DFT results

Within rev-vdW-DF2, NH3 adsorbed on Ru(0001) precovered with 1.3 dmbd per nm² (1.59 nm² cell, dmbd: 2,3-dimethylbutadiene) is found to have a minimum bond length from adsorbed-species nitrogen to surface ruthenium of 2.20 Å and a nitrogen–hydrogen bond length in the adsorbate of 1.02 Å.